First-principles data

We ran r2SCAN+rVV10 on monoclinic Gd1 Li2 N3 Si1 (20-1) (C2/m) and found that its E_surf is 0.97 J m⁻².
We ran r2SCAN+rVV10 on rhombohedral Bi1 Li1 Se1 Te1 (R3m) and found that its D_calc is 6.60 g/cm^3, its energy relative to competing phases is 36 meV per atom and its cohesive energy of the solid is 3.05 eV/atom.
We ran HSE06 hybrid DFT on monoclinic Ca2 N2 Sr1 (C2/m) and found that its calculated VBM–CBM gap is 0.86 eV.
When Gd3YO6 (R-3) is calculated with an estimate of Ce³⁺'s light (r2SCAN+U ΔSCF and a learned potential's force constants), the estimated Stokes shift of the Ce³⁺ emission is 0.30 eV and the est. emission FWHM per band (Ce³⁺ doublet, 300 K) is 238 meV.
We ran r2SCAN meta-GGA on Ti2InN MAX phase and found that its D_calc is 6.52 g/cm^3, its energy relative to competing phases is -52 meV per atom, its cohesive energy of the solid is 5.34 eV/atom and its total density of states (TDOS) at EF is 0.55 per eV per atom. As measured, Ti2InN (P63/mmc) has a density of 6.54 g/cm³ (hexagonal, X-ray density).
When Ba2BiSbO6 (R-3) is calculated with G0W0@r2SCAN, the calculated Eg^QP (G₀W₀) is 3.28 eV.
We ran r2SCAN+rVV10 on orthorhombic La2 O2 S3 Sn1 (101) (Pnma) and found that its E_surf is 0.86 J m⁻².
When monoclinic Ga2 S1 Se3 Tl2 (C2/c) is calculated with r2SCAN meta-GGA, the ion-clamped dielectric constant (r²SCAN) is 6.82.
When orthorhombic O15 Pb5 Ti3 Zr2 (Pmm2) is calculated with r2SCAN meta-GGA, the net magnetization is 0.00 μ_B/atom.
We ran r2SCAN meta-GGA on monoclinic Hg3 Li2 Mg3 S9 Si1 (Cm) and found that its G is 17 GPa and its Young's modulus (Y) is 46 GPa.
We ran r2SCAN meta-GGA on a neutral Mn vacancy in MnV2S3 (P63/mcm) (Mn-rich) and found that its formation enthalpy is 1.37 eV.
We ran the study of a defect (r2SCAN+rVV10, against HSE06's band edges) on As on Te's site in wurtzite BeTe (P63mc) and found that its defect formation energy E_f (EF at midgap, most favorable chemical potentials) is -0.31 eV.